First-principles data

With r²SCAN+rVV10, we obtain for the band of the rock of CH3 bonded to O (2 modes per cell) at the reacting site after the step O-H* + SiMe3(OMe) → O-SiMe2(OMe)* + CH4 on amorphous SiO2 slab bearing 4.1 OH per square nanometer of surface (slab model with a cell area of 1.5 nm²) (remark: not checked against measurements; one small patch, and a learned potential made the glass; the product may have lower forms) an infrared intensity per cell for polarization perpendicular to the surface of 0.6 km/mol.
With HSE, we obtain for F on O's site next to Hf on Y's site in cubic Y2O3 (Ia-3) (charge -2, spin 1, on the Y site with 6 O at a mean 2.28 Å, about C1 symmetry, nucleus: F with 4 Y at 2.28 to 2.43 Å and 3 O at 2.56 to 2.61 Å, part of the defect, 4.16 Å from the atom with the most spin) (remark: in a test radical the isotropic part was over 25% off the all-electron value) an a_iso(¹⁹F) of 19.7 MHz and an anisotropic ¹⁹F hyperfine constant b (A∥ = a + 2b) of 3.82 MHz.
Calculations on N on B's site next to a vacancy of B in h-BN (P63/mmc) (at the measured lattice, charge -2, spin 1/2, about C1 symmetry, nucleus: B with 3 N at 1.43 to 1.48 Å, 2.39 Å from the atom with the most spin) with r²SCAN on HSE06 geometries yield a ¹¹B quadrupolar coupling constant CQ of 3.15 MHz and a Voronoi spin population of the atom of 0.088 electrons.
Calculations on the etch step *RuO2Cl + *Cl → RuO2Cl2(g) (the Ru is an adatom, and takes Cl from the terrace) on Ru(10-10) with 1.1 Cl per nm² on its terrace (0.92 nm² cell) with rev-vdW-DF2//r²SCAN+rVV10 (remark: not checked against measurements; its electronic state is in doubt; r2SCAN+rVV10's magnetism here may be an artefact) yield an activation energy Ea of 0.56 eV, an energy barrier of the back reaction from the adsorbed products of 0.17 eV and an overall activation energy with desorption included, taken as the largest climb from any state to a later one of 7.67 eV.
Calculations on N trapped at a vacancy of Si in TiSi2 (Cmcm) (the lowest of the inequivalent Si sites, N next to 3 Si and 2 Ti, including the vacancy's formation, N taken from N2 gas, removed Si referred to the pure element) with r²SCAN+rVV10 on rescaled r²SCAN geometries (remark: not checked against measurements) yield a solution energy E_sol excluding zero-point energy of 1.23 eV and a solution energy E_sol with r²SCAN ZPE of 1.26 eV.
Calculations on a shorted capacitor of wurtzite AlN (0001) between Pt(111) electrodes (8 cation planes thick, fcc Pt strained to fit the film, abrupt single-domain model, with 1/3 N removed for each outermost cation at its top interface, polarized toward the top interface) with LDA on r²SCAN+rVV10 geometries (remark: not checked against measurements; an electrode reconstructed) yield an Ez in the film (+z along the out-of-plane polarization) of -10.6 MV/cm.
With LAK on r²SCAN geometries, we obtain for a Zn atom (bonded to 4 O at 1.90 to 2.06 Å) in amorphous Ga-Zn-O with Ga:Zn = 1:2 (melt-quench model no. 6, without defects) (remark: such values missed their lab check; a learned potential made the glass) a ⁶⁷Zn C_Q of 20.1 MHz.
Calculations on one Cl2 molecule in organosilica glass (SiCOH) with equimolar CH3 and Si (model composition Si22C22O33H66) (at rest in the lowest-energy site of one cell, centered 1.91 Å from the nearest atom of the pristine glass, shortest contact Cl–H 2.68 Å) with r²SCAN+rVV10 (remark: the glass is a bond-switching model; for the intact gas, which may also react with the glass) yield a QTAIM charge of the molecule of -0.02 e, a molecular bond distance d_mol of 1.993 Å, a displacement of the most displaced atom of the amorphous host of 1.53 Å and a host strain energy of 0.09 eV.